Simulation summary

LDA run on BaSrH4 in P4/mmm, No. 123 finished: c33 = 68.59 GPa, c44 = 24.01 GPa, ν_VRH = 0.249, longitudinal acoustic velocity (polycrystalline average) = 4.320 km/s, transverse elastic wave velocity in the polycrystal = 2.496 km/s, Debye temperature from elastic constants = 316.2 K
PBE run on Ag3ClBr2 in P-3m1, No. 164 finished: c33 = 48.41 GPa, c44 = 8.38 GPa
r2SCAN+rVV10 run on Sr4Al2TaNbO12 in I4/mmm, No. 139 finished: c33 = 305.4 GPa, c44 = 122.5 GPa
PBEsol run on GaAlN2 in R3m finished: c33 = 414.3 GPa, c44 = 95.11 GPa
optB88-vdW run on α-MgCl2 finished: c33 = 28.02 GPa, c44 = 5.55 GPa, ν_VRH = 0.272
PBE run on Ga2AlN3 in P-3m1, No. 164 finished: c33 = 532.0 GPa, c44 = 129.2 GPa
RPBE run on CoRuSn4 in P4/mmm, No. 123 finished: c33 = 158.4 GPa, c44 = 31.68 GPa, ν_VRH = 0.337, longitudinal acoustic velocity (polycrystalline average) = 4.273 km/s, transverse elastic wave velocity in the polycrystal = 2.117 km/s, Debye temperature from elastic constants = 254.0 K
PBEsol run on K2LiInCl6 in P4/mmm, No. 123 finished: c33 = 28.01 GPa, c44 = 2.21 GPa, orientationally averaged effective hole mass (harmonic average) = 1.605 m_e
PBE+D3(BJ) run on CdI2-type HfSe2 finished: c33 = 46.35 GPa, c44 = 14.32 GPa, ν_VRH = 0.204
PBEsol run on chalcopyrite MgSnAs2 in I-42d, No. 122 finished: c33 = 68.43 GPa, c44 = 30.56 GPa, ν_VRH = 0.316, longitudinal acoustic velocity (polycrystalline average) = 4.259 km/s, transverse elastic wave velocity in the polycrystal = 2.207 km/s, Debye temperature from elastic constants = 243.7 K
r2SCAN run on Sc3AlN4 in P4/mmm, No. 123 finished: c33 = 416.8 GPa, c44 = 192.3 GPa, ν_VRH = 0.189, longitudinal acoustic velocity (polycrystalline average) = 10.29 km/s, transverse elastic wave velocity in the polycrystal = 6.372 km/s, Debye temperature from elastic constants = 948.7 K
LDA run on KSbS2 in R-3m, No. 166 finished: c33 = 78.24 GPa, c44 = 34.93 GPa, ν_VRH = 0.269, longitudinal acoustic velocity (polycrystalline average) = 4.835 km/s, transverse elastic wave velocity in the polycrystal = 2.719 km/s, Debye temperature from elastic constants = 309.0 K
r2SCAN+D4 run on Cu2InGaO4 in P-6m2, No. 187 finished: c33 = 438.3 GPa, c44 = 23.45 GPa
RPBE run on La2Rh2Li in P4/mbm finished: c33 = 99.97 GPa, c44 = 17.48 GPa, ν_VRH = 0.381, longitudinal acoustic velocity (polycrystalline average) = 3.469 km/s, transverse elastic wave velocity in the polycrystal = 1.521 km/s, Debye temperature from elastic constants = 177.4 K
PBEsol run on ScAsO4 in I-4, No. 82 finished: c33 = 26.62 GPa, c44 = 4.62 GPa, ν_VRH = 0.198, longitudinal acoustic velocity (polycrystalline average) = 3.022 km/s, transverse elastic wave velocity in the polycrystal = 1.854 km/s, Debye temperature from elastic constants = 215.2 K
PBEsol run on CaHfO2S in P4/mmm, No. 123 finished: c33 = 199.8 GPa, c44 = 36.77 GPa, ν_VRH = 0.269, longitudinal acoustic velocity (polycrystalline average) = 6.319 km/s, transverse elastic wave velocity in the polycrystal = 3.554 km/s, Debye temperature from elastic constants = 459.7 K